Simulation summary

With HSE06-D3(BJ)//r²SCAN+rVV10, we obtain for the reaction [C8H17O3P]H* + HfCp(NMe2)3 → [C8H17O3P]Hf(C5H5)(NMe2)2* + HNMe2 (HfCp(NMe2)3 = (cyclopentadienyl)tris(dimethylamido)hafnium) at a full inhibitor layer of octylphosphonic acid (bound by OctPO3H2 + NH2* → PC8H18O3* + NH3; 4.3 per nm²) on amorphous Si3N4 with 4.3 NH2 and 4.3 NH per nm² (1.16 nm² cell) (remark: not checked against measurements; from a constrained structure, not a true saddle; its edge-sharing tetrahedra may be unusually reactive; one patch of a glass that a learned potential made; the slab has a lower form) an apparent barrier (transition state vs. separated reactants) of 5.30 eV and an activation barrier from the adsorbed state of 5.92 eV. Calculations on diethylzinc adsorbed on a full inhibitor layer of butanethiol (bound by BuSH + OH* → C4H9S* + H2O; 3.3 per nm²) on OH-terminated amorphous HfO2 (6.7 OH nm⁻²) (1.19 nm² cell) with transition-state theory on HSE06-D3(BJ)//r²SCAN+rVV10 (remark: not checked against measurements; one patch of a glass that a learned potential made; with estimated vibrations) yield an Arrhenius Ea for molecular desorption at 250 °C of 0.67 eV, a log10 k_des (k_des in s⁻¹) for desorption of the intact molecule at 150 °C of 10.4, a log10 k_des (k_des in s⁻¹) for desorption of the intact molecule at 250 °C of 11.9 and a log10 k_des (k_des in s⁻¹) for desorption of the intact molecule at 350 °C of 12.9. With r²SCAN+rVV10, we obtain for the reaction Ru(acac)2(CO)2 → Ru(acac)(CO)2* + acac* (Ru(acac)2(CO)2 = bis(acetylacetonato)dicarbonylruthenium) at a full inhibitor layer of aniline (bound by aniline → C6H6N* + ½ H2; 5.4 per nm²), less one molecule per cell, on clean Cu(111) (1.48 nm² cell) (remark: not checked against measurements; a higher saddle may lie on the way; a surface atom is drawn up, over an unknown barrier; an unconfirmed saddle; the inhibitors move aside, over an unknown barrier) an apparent barrier (transition state vs. separated reactants) of 2.06 eV, an activation barrier from the adsorbed state of 2.62 eV and a shift of the transition-state energy by the inhibitor, inhibited less uninhibited surface, each at its best site of 3.78 eV. Calculations on the reaction RuCp2 → Ru(C5H5)* + C5H5* (RuCp2 = bis(cyclopentadienyl)ruthenium) on native oxide of molybdenum, modeled as amorphous MoO3 with 4.1 OH per nm² (1.46 nm² cell) with rev-vdW-DF2//r²SCAN+rVV10 (remark: not checked against measurements; one patch of a glass that a learned potential made) yield a reaction energy with the products still adsorbed, referenced to the separated reactants of 1.72 eV. Calculations on the initial uptake of bis(cyclopentadienyl)ruthenium with no inhibitor on bare Ir(111) surface relative to amorphous SiO2 with 4.1 OH nm⁻² (precursor at 10 Pa) with transition-state theory on optB88-vdW//r²SCAN+rVV10 (no better than guessing on published processes) (remark: r2SCAN+rVV10 missed its lab check on sticking probabilities; first steps on ideal surfaces, not a film's selectivity; one patch of a glass that a learned potential made; the slab has a lower form; this approach missed its lab check on selectivity; uptake on Ir(111) may be too high) yield a log10 of the relative uptake rate on Ir(111) versus SiO2 at 150 °C of 14.4, a log10 of the relative uptake rate on Ir(111) versus SiO2 at 250 °C of 11.6 and a log10 of the relative uptake rate on Ir(111) versus SiO2 at 350 °C of 9.5. With transition-state theory on HSE06-D3(BJ)//r²SCAN+rVV10, we obtain for HfCl4 adsorbed on a full inhibitor layer of (dimethylamino)trimethylsilane (bound by SiMe3(NMe2) + H* → SiC3H9* + C2H7N; 2.8 per nm²), less one molecule per cell, on hydroxylated (0001) surface of wurtzite ZnO with 5.6 bridging OH groups per nm² (1.44 nm² cell) (remark: not checked against measurements; the polar slab has an unscreened field; with estimated vibrations) an Arrhenius Ea for molecular desorption at 250 °C of 3.86 eV, a log10 k_des (k_des in s⁻¹) for desorption of the intact molecule at 150 °C of -28.1, a log10 k_des (k_des in s⁻¹) for desorption of the intact molecule at 250 °C of -19.3 and a log10 k_des (k_des in s⁻¹) for desorption of the intact molecule at 350 °C of -13.3. With ωB97M-V//r²SCAN+rVV10, we obtain for bis(ethylcyclopentadienyl)ruthenium adsorbed on a full inhibitor layer of benzoic acid (bound by PhCOOH + OH* → C7H5O2* + H2O; 3.4 per nm²), less one molecule per cell, on OH-terminated amorphous SiO2 (4.1 OH nm⁻²) (1.45 nm² cell) (remark: not checked against measurements; one patch of a glass that a learned potential made; the slab has a lower form) a ΔE_ads for the molecularly adsorbed state (negative = stable) of -1.41 eV. Calculations on tetrakis(dimethylamido)hafnium adsorbed on a full inhibitor layer of (dimethylamino)trimethylsilane (bound by SiMe3(NMe2) → SiC3H9* + C2H6N*; 1.2 per nm²), less one molecule per cell, on W(110)-(2×1)-O (0.5 ML, threefold hollow sites) (1.70 nm² cell) with r²SCAN+rVV10 yield a shortest adsorbate–surface N–W distance (N of the adsorbate, W of the surface) of 2.29 angstrom, a shortest adsorbate–surface Hf–O distance (Hf of the adsorbate, O of the surface) of 2.23 angstrom, a height of the precursor Hf atom above the topmost heavy atom of the undisturbed layer of -0.9 angstrom and a Q_Bader(adsorbate) of 0.26 e.